TASK run on Mg6SeS2Te3 in P31m (remark: doubtful) finished: hole conductivity effective mass (directional harmonic mean) = 0.586 m_e
r2SCAN run on Pb1 S1 Se1 Zn1 in R3m, with the lattice vectors of HgZnSSe finished: hole conductivity effective mass (directional harmonic mean) = 1.071 m_e
LDA run on Pb2ZrTiO6 in Pmm2, +0.75% biaxial strain in the (001) plane (remark: doubtful) finished: hole conductivity effective mass (directional harmonic mean) = 0.507 m_e
optB88-vdW run on CsB3S5 in P1 (remark: doubtful) finished: hole conductivity effective mass (directional harmonic mean) = 2.102 m_e
optB88-vdW run on ordered Sc2S0.5Se0.5Te2 in Cm finished: hole conductivity effective mass (directional harmonic mean) = 0.288 m_e
r2SCAN+rVV10 run on O4 Pb3 in Pbam, (001) in-plane biaxial strain of +1%, no out-of-plane cell relaxation finished: hole conductivity effective mass (directional harmonic mean) = 0.489 m_e, elastic strain energy = 1.115 meV atom⁻¹, mean biaxial stress (tension positive) = 1.021 GPa
LDA run on Hf1 S3 in P21/m, uniaxial strain ∥ [100]: +3%, transverse dimensions constant finished: hole conductivity effective mass (directional harmonic mean) = 0.726 m_e, elastic strain energy = 6.625 meV atom⁻¹, uniaxial stress σ (positive in tension) = 3.571 GPa
TM run on Cu2 Hg1 S3 Se1 Si1 in Cm (remark: doubtful) finished: hole conductivity effective mass (directional harmonic mean) = 0.667 m_e
PBEsol run on Mg2 O3 Zn1 in I4/mmm, under biaxial strain of -1% in the (100) plane (remark: doubtful) finished: hole conductivity effective mass (directional harmonic mean) = 0.841 m_e
rev-vdW-DF2 run on Al1 Cl7 Se1 in P1 (remark: doubtful) finished: hole conductivity effective mass (directional harmonic mean) = 5.758 m_e
PBEsol run on HfTi7O16 in P1, -2% uniaxial strain along [001] finished: hole conductivity effective mass (directional harmonic mean) = 1.576 m_e, elastic strain energy = 2.302 meV atom⁻¹, uniaxial stress σ (positive in tension) = -3.125 GPa
r2SCAN run on Cu6 F8 Sr1 in R-3, under biaxial strain of +1.5% in the (0001) plane (remark: doubtful) finished: hole conductivity effective mass (directional harmonic mean) = 5.330 m_e
r2SCAN run on CaNb2S6 in C2/m finished: hole conductivity effective mass (directional harmonic mean) = 0.751 m_e, polycrystalline shear modulus in the Voigt-Reuss-Hill approximation = 20.18 GPa, Young's modulus E in the Hill approximation = 52.90 GPa, ν_H = 0.311, speed of sound (longitudinal, polycrystalline) = 4.832 km/s
LDA run on zinc-blende PbTe (remark: doubtful: the gap is so narrow that the bands may be inverted) finished: hole conductivity effective mass (directional harmonic mean) = 0.394 m_e; vs experiment: PbTe (halite, Fm-3m): hole mass 0.14 m_e (density-of-states)
r2SCAN run on Ba1 Br6 La1 Na1 in P3, under biaxial strain of -1% in the (0001) plane (remark: doubtful) finished: hole conductivity effective mass (directional harmonic mean) = 0.895 m_e
LDA run on H1 Li1 S1 in Pmc21 finished: hole conductivity effective mass (directional harmonic mean) = 0.881 m_e
r2SCAN run on wolframite-type InNbO4, under biaxial strain of -2% in the (001) plane (remark: doubtful) finished: hole conductivity effective mass (directional harmonic mean) = 1.965 m_e
r2SCAN run on Au2 Hg1 S1 Se3 Sn1 in Cm finished: hole conductivity effective mass (directional harmonic mean) = 0.489 m_e
LDA run on C1 N1 Na1 O1 in R3m finished: hole conductivity effective mass (directional harmonic mean) = 2.144 m_e
TPSS run on O3 S1 Sr1 in P21/m finished: hole conductivity effective mass (directional harmonic mean) = 2.352 m_e
PBEsol run on Cu2Sc4AsPSe4 in C222 finished: hole conductivity effective mass (directional harmonic mean) = 0.893 m_e
LDA run on C14H12N2Se4 in P-1, at 2 GPa finished: hole conductivity effective mass (directional harmonic mean) = 2.170 m_e
r2SCAN run on AgCuAl2S4 in I-42m finished: hole conductivity effective mass (directional harmonic mean) = 0.712 m_e
mBEEF run on Zr2SnS2Se4 in P3m1 finished: hole conductivity effective mass (directional harmonic mean) = 0.330 m_e